When a (001)-oriented surface of scandium zirconium oxide (Sc$_3$ZrO$_6$) (P2$_1$/m, No. 11) (outermost layer O, subsurface ScO) is calculated with r²SCAN, the isotropic surface stress f (tensile positive) is -0.5 N/m.

We ran r²SCAN on a (100)-oriented surface of Y-Ir compound Y$_5$Ir$_3$ (P4/ncc, No. 130) (outermost layer Y, subsurface Ir) and found that its isotropic surface stress f (tensile positive) is 0.0 N/m.

When the DyPd₂Ga (001) surface (Pnma, no. 62) (DyGa-terminated, with 2 Pd beneath) is calculated with r²SCAN, the isotropic surface stress f (tensile positive) is 1.6 N/m.

When a (10$\bar{1}$0)-oriented surface of Hf-Ni-Sn compound Hf$_5$NiSn$_3$ (P6$_3$/mcm, No. 193) (outermost layer Sn, subsurface Hf) is calculated with r²SCAN, the isotropic surface stress f (tensile positive) is 3.2 N/m.

We ran r²SCAN on tetragonal MnCuAs (100) (outermost layer MnCuAs, subsurface MnCuAs) and found that its isotropic surface stress f (tensile positive) is 0.4 N/m.

When a (101)-oriented surface of Rh-Pt compound RhPt$_4$ (I4/m, No. 87) (outermost layer a half layer of Rh, subsurface Pt) is calculated with r²SCAN, the isotropic surface stress f (tensile positive) is 2.7 N/m.

When the (101) surface of Pt5ZnAs (P4/mmm) (ending in half a plane of Pt over Pt and Pt) is calculated with r²SCAN, the isotropic surface stress f (tensile positive) is 0.6 N/m.

We ran r²SCAN on the (111) surface of PtAg3 (Pm-3m) (ending in PtAg3 over PtAg3) and found that its isotropic surface stress f (tensile positive) is 1.7 N/m.